1. isolated slab with 4 metal-atom layers built from bulk ferroelectric Pca21 ZrO₂ in the (100) orientation, polar axis c, in-plane lattice relaxed, with areas as cut, bare: r²SCAN+rVV10 (remark: not checked against measurements) γ_surf (mean of both faces) 2.08 J/m², energy measured from that of the bulk P21/c monoclinic structure 871.6 meV per cation, E_rel of the parent crystal (reference: bulk monoclinic P21/c) 34.8 meV per cation, absolute vacuum-level difference between the two surfaces 0.38 eV
2. a free-standing (-111) film of 5 cation layers cut from monoclinic (P21/c) HfO2, at +1.5% biaxial strain, bare: one-shot HSE06 on r²SCAN+rVV10 orbitals and geometries (remark: not checked against measurements) γ_surf (mean of both faces, relative to the equally strained crystal) 1.20 J/m², total energy minus that of the strain-free bulk P21/c structure 350.6 meV per cation, excess energy of the equally strained parent bulk over the zero-strain bulk monoclinic polymorph (P21/c) 15.1 meV per cation
3. isolated slab with 4 metal-atom layers built from bulk ferroelectric Pca21 Hf₀.₅Zr₀.₅O₂ in the (010) orientation, polar axis c, Hf and Zr in alternate planes, with 2 × (O replaced by 2 F) on each face per 27 Å² cell: r²SCAN on r²SCAN+rVV10 geometries (remark: not checked against measurements; it may have no barrier to the lower form; only metastable) γ_surf (mean of both faces, relative to the crystal and free HF and H2O at 0 K) -1.04 J/m², energy with respect to the bulk monoclinic (P21/c) phase and isolated HF and H₂O molecules at 0 K -375.1 meV per cation, total-energy change per oxygen atom of the bare film replaced by 2 F, with uptake of HF and release of H₂O (exothermic if negative) -2.471 eV, absolute vacuum-level difference between the two surfaces 2.10 eV